Computed values

Task: estimate the LDA result for a neutral vacant O site (Va_O) (site 2 of 8) in Mg3In2SnO8 in #8 (28-atom cell).
Answer: calculated width of the largest electronic gap close to EF 0.738 eV and calculated HOMO-LUMO gap 0.333 eV

Q: What does GAM give for a thin (100)-oriented layer of Ca2Cu2Ga (about 8 Å thick, with Ba for the outermost Ca)?
A: The DOS within ~0.2 eV of EF is 0.689 states/eV per atom.

Q: What does BEEF-vdW give for a neutral Mg interstitial (Mg_i) in Mg5Y3 in #65 (32-atom cell)?
A: The DOS within ~0.4 eV of EF is 0.806 states/eV per atom.

Q: What does HSE06 give for W at the Ti position (W_Ti) (site 4 of 5) in Ti5VC2N4 in #8 (1 in 15)?
A: The DOS within ~0.4 eV of EF is 0.291 states/eV per atom.

Q: What does PET-OMat-S (machine-learned potential) give for LaEu2Al6Ge6 in #162?
A: The formation enthalpy is -0.46 eV atom⁻¹.

Task: estimate the SevenNet-0 (machine-learned potential) result for a neutral vacant Si site (Va_Si) (site 1 of 13) in Sn3Si13 in #160 (48-atom cell, Si-rich).
Answer: E_f 0.22 eV

Q: What does r2SCAN give for the (010) surface of Cu2GeS3 (copper germanium sulfide) in #43 (16.7 Å film)?
A: The ionization potential is 5.18 eV.

Task: estimate the LDA result for the (110) surface of VO2 in I4/m (14.1 Å film).
Answer: DOS within ~0.2 eV of EF 0.412 states/eV per atom, electron spin polarization in an energy window around EF 94.89 % and largest local spin magnetic moment μ_spin 1.079 μB